Compound  Symmetry  Theory  Lowest optical vibration at Γ in either order [cm⁻¹]  Spin-phonon shift at Γ [cm⁻¹]
orthorhombic ZnMo2O4  Pnma  r2SCAN+U  81  109